Simulation summary

Within r2SCAN with a full core hole, an O atom (neighbours Ga at 1.85 Å (which has 3 O), Zn at 1.94 Å (4 O), In at 2.12 Å (6 O); 2.89 Å from the defect) at an O vacancy (charge 0; the missing O was bonded to 1 In, 1 Ga and 1 Zn; nearest metals Ga at 1.6 Å, In at 1.8 Å, Zn at 1.9 Å, Zn at 3.1 Å and Zn at 3.1 Å) in amorphous InGaZnO4 of low density (5.53 g/cm³) (1 eV broadening, energy scale calibrated to ZnO's measured peak) (remark: such values missed their lab check; a learned potential made the glass; includes a lasting rearrangement of the glass) is found to have an O K-edge onset energy (σ = 0.25 Mb) of 531.57 eV, an absorption-weighted mean photon energy ⟨E⟩ at the O K edge from 528 to 548 eV of 538.63 eV, an O K-edge XAS peak position (1st of 4 peaks) of 533.3 eV, an energy of the 2nd of 4 peaks in the O K-edge XANES of 536.3 eV, a position of the 3rd of 4 oxygen K-edge X-ray absorption peaks of 540.3 eV and a position of the 4th of 4 absorption peaks at the O K edge of 544.5 eV.